Calculated properties

In5N4P [R3m], +2% uniaxial strain along [11-20]
functional: DFT-r2SCAN
calculated E_g: 0.00 eV

Ba3Ti2O7 [Imm2], -2% biaxial strain in the (010) plane
functional: DFT-PBEsol
calculated E_g: 1.96 eV